Calculated properties

Task: estimate the r2SCAN+rVV10 result for TaLaCa2O6 (Pc, No. 7).
Answer: E_f -3.50 eV/atom

Task: estimate the r2SCAN meta-GGA result for InBiSeS2 (Pnma, No. 62).
Answer: E_f -0.59 eV/atom

Task: estimate the r2SCAN+rVV10 result for AlNi2Lu2 (Immm, No. 71).
Answer: E_f -0.58 eV/atom

Q: What does r2SCAN meta-GGA give for AlLa2Ge2 (C2/c, No. 15)?
A: The E_f is -0.80 eV/atom.